Computed values

With LDA, we obtain for ZrGeSeTe3 (space group Cmc21, no. 36) (remark: doubtful: it includes the strain energy of another functional's geometry) a formation energy per atom of -0.6 eV per atom. Calculations on Nb2CSTe (space group P3m1) with optB88-vdW (remark: doubtful: it includes the strain energy of another functional's geometry) yield a formation energy per atom of -0.8 eV per atom. With PET-OMat-S (machine-learned potential), we obtain for Hf2Ti4PdSb (space group Pm, no. 6) a formation energy per atom of -0.3 eV per atom. With LDA, we obtain for a sheet of Sn2Te3 (space group R-3m, no. 166) (1 layer) a formation energy per atom of -0.1 eV per atom.